Compound & Symmetry & System & Functional & Result \\
\hline
monoclinic AlGa$_{3}$InSb$_{5}$ & Cm & (010) surface, 8.8 Å thin film & DFT-PBEsol & VBM depth below vacuum 4.6 eV \\
triclinic CsF$_{7}$HI & P$\bar{1}$ & K on the Cs site (KCs), 1 in every 4 substituted & DFT-PBEsol & substitutional energy 0.3 eV \\
SrMg5Pd2 & Immm & (010) surface, 12.2 Å film & DFT-PBEsol & calculated electronic band gap 0.0 eV \\
rhombohedral CaNiSrZn & R3m & neutral Ca antisite on the Zn site (CaZn), cell size N$_{atoms}$ = 28 & DFT-PBEsol & average DOS within approximately ±0.4 eV of the Fermi level 0.685 states/eV per atom \\